1. Mo((CH3)3CN)2(HN(CH3)2)(N(CH3)2)N adsorbed on Mo/N-terminated β-Mo2N(001): rev-vdW-DF2 q_ads (Bader) -1.68 e, ΔΦ upon adsorption (1 adsorbate per 1.62 nm²) -1.23 eV, largest harmonic frequency of the adsorbed species 3416 1/cm
2. benzene adsorbed on amorphous SiO2 with 4.1 OH per nm², 0.69 intact molecules per nm²: r2SCAN+rVV10 (remark: one small patch, and a learned potential made the glass; the surface is metastable, as it has a lower form) adsorbate net charge from Bader analysis 0.04 e, vacuum energy level shift on adsorption -0.01 eV
3. CO2/Pt(111), clean surface, 0.94 intact molecules per nm²: r2SCAN+rVV10 adsorbate net charge from Bader analysis -0.02 e, adsorbate-induced work-function shift, Δφ -0.11 eV
4. SiN(C(CH3)(NCH(CH3)2))(CH(CH3)2)(ads) on CoSi2(110) with Co/Si surface termination: rev-vdW-DF2 q_ads (Bader) 0.15 e, ΔΦ upon adsorption (1 adsorbate per 1.62 nm²) -1.19 eV, largest harmonic frequency of the adsorbed species 3161 1/cm